According to RPBE//rev-vdW-DF2, the SiBr2Cl/HfSi(210) adsorption system (Si-terminated surface, crystal axes chosen so that b < c < a) (remark: the same calculation in rev-vdW-DF2 missed its lab check; some starts fell apart, so it may be short-lived) has a formation energy (against HCl(g), SiH4(g), HBr(g) and H2(g)) of -3.13 eV.
At the r²SCAN level, substitutional Cl at the O site in a-InGaZnO with In:Ga:Zn = 1:1:2 (at an O site originally bonded to Ga at 1.90 Å, Zn at 2.08 Å, In at 2.09 Å, Zn at 2.25 Å, Fermi level at the conduction band minimum, against ½Cl2 and ½O2) (remark: a learned potential made the glass; not checked against measurements; one site in one model; a lower form exists; includes a lasting rearrangement of the glass) shows a formation energy (charge +1) of 1.09 eV.
According to HSE06+D3(BJ), O_i near the a-HfO2/1L-WSe2 interface (0.1 Å into the monolayer WSe2 from interface 1, bonded to 1 Hf + 1 Se at charge 0, bonded to 3 Hf at charge -2, Fermi level at the VBM of monolayer WSe2, against O2 molecules) (remark: one site in one model; includes a wider rearrangement of the stack; not converged with the cell's size; not checked against measurements) has a formation energy (charge 0) of -0.49 eV and a formation energy (charge -1) of 0.24 eV.
According to HISS, fluorine interstitial close to the amorphous HfO2/amorphous InGaZn4O7 interface (6.1 Å into the amorphous InGaZn4O7 from interface 1, bonded to 1 In + 1 Zn at charge -1, Fermi level at the VBM of amorphous InGaZn4O7, against F2 molecules) (remark: one site in one model; not checked against measurements) has a formation energy (charge -1) of 0.19 eV.